First-principles data

[DFT-r2SCAN] Ba2Mg2BiSbH2 (P4mm), 1 + 1 superlattice: formation energy per atom = -0.83 eV per atom